DFT results

Mo3NbCN2 (space group Imm2, no. 44) | PET-OMat-S (machine-learned potential) | formation energy -0.4 eV/atom
Co4Fe3Ni (space group P-4m2, no. 115) | MEAM (force field) | volume 11 Å³/atom
CrIr5 (space group P-62m, no. 189) | LAK | density of states within about 0.2 eV of the Fermi level 0.780 states/eV per atom
Mn3Fe3Co2Ni2 (space group P4mm, no. 99), -1.5% biaxial strain in the (001) plane | DFT (PBEsol) (remark: doubtful) | density of states within about 0.2 eV of the Fermi level 1.370 states/eV per atom | spin polarisation near the Fermi level 15.21 % | largest spin moment on one atom 2.186 μB | energy relative to the unstrained cell 3.828 meV/atom | mean in-plane stress, positive in tension -4.554 GPa
GaAl6P2As5 (space group Imm2, no. 44) | r2SCAN meta-GGA | volume 22 Å³/atom
CdZn2Se2Te (space group P3m1, no. 156), on the lattice of MgZn2Se2Te | HSE06 hybrid DFT | mean distance to the nearest neighbour 2.529 Å | mean distance from the Cd site to its 4 nearest neighbours 2.656 Å
W2RuPt (space group P4/mmm, no. 123) | SCAN | formation energy -0.3 eV/atom
Mg4Sn3 (space group Immm), +1.8% shear strain between [100] and [010] | PET-OMAD-S (machine-learned potential) | energy relative to the unstrained cell 0.298 meV/atom | shear stress 0.229 GPa
Cu2ZnSi2 (space group C2/m, no. 12), -2% biaxial strain in the (001) plane | r2SCAN meta-GGA | volume 14 Å³/atom
LaCo6As2 (space group P4/mmm) | r2SCAN meta-GGA (remark: doubtful) | volume 15 Å³/atom
Sc2NiPd (space group P4/mmm) | DFT (PBEsol) | formation energy -0.7 eV/atom
La2Au3Al4Ge (space group P-4m2, no. 115) | vdW-DF-cx | density of states within about 0.2 eV of the Fermi level 0.388 states/eV per atom
Sr2MoRhO6 (space group R-3, no. 148) | r2SCAN meta-GGA | density of states within about 0.2 eV of the Fermi level 0.364 states/eV per atom
m-Nb12O29, -0.8% biaxial strain in the (100) plane | DFT (PBEsol) | computed band gap 0.0 eV
ScWN3 (space group Pmc21, no. 26) | SG4 | computed band gap 1.3 eV
Pd5Cu4 (space group I4/mmm, no. 139), +1% biaxial strain in the (100) plane | EAM (force field) | volume 14 Å³/atom